Computed values

Ti3TaRu3Co (P4mm), neutral Ti vacancy (site 3 of 3), 32-atom cell
functional: DFT (PBEsol)
mean outward NN displacement Δr around the defect: 0.007 Å
largest displacement of a host atom: 0.100 Å

CuAu2Ca2(100) surface (Immm), 4.2 Å thin film
functional: AM05
remark: doubtful
density of states within about 0.2 eV of the Fermi energy: 0.430 states/eV per atom

Fr2AsOF5(100) surface (I4mm), 6.4 Å thin film
functional: SCAN
EA: 1.8 eV

K2S3(100) surface (Cmc2_1), 14.3 Å thin film
functional: DFT (LDA)
IP: 4.8 eV

ordered Cd0.2Zn0.8Te(010) surface (Cm), 4.3 Å thin film
functional: hybrid DFT (HSE06)
mean nearest-neighbor separation: 2.599 Å
slab thickness d between the centres of the outermost atoms: 2.799 Å
smallest interatomic separation: 2.577 Å

Sr2NiPt3SiGe3 (P-4m2)
functional: DFT (PBEsol)
density of states within about 0.4 eV of the Fermi energy: 0.523 states/eV per atom
excess enthalpy over a mechanical mixture of P-4m2 Sr2NiPt3Si4 and P-4m2 Sr2NiPt3Ge4: 1.869 meV atom⁻¹

Zn2PdTa (P4/mmm), neutral Zn antisite on the Ta site, 32-site supercell
functional: hybrid DFT (HSE06)
density of states within about 0.4 eV of the Fermi energy: 0.376 states/eV per atom

PtIr3Ca2Si4 (C222), Ga-on-Si substitution (site 2 of 3), on 1 of 12 sublattice sites
functional: hybrid DFT (HSE06)
substitution energy: 0.4 eV